Calculated properties

r²SCAN+rVV10 run on 8-formula-unit perovskite BaTiO₃ supercell with 1 La_Ba and 1 K_Ba, most stable configuration found, cell and ions fully relaxed, Cm symmetry (remark: not checked against measurements) finished: effective number of nearest neighbors around K = 11.8, largest deviation of K from its ideal lattice site = 0.09 Å, average La bond length = 2.713 Å, shortest nearest-neighbour bond length at La sites = 2.597 Å, effective number of nearest neighbors around La = 11.5, largest deviation of La from its ideal lattice site = 0.15 Å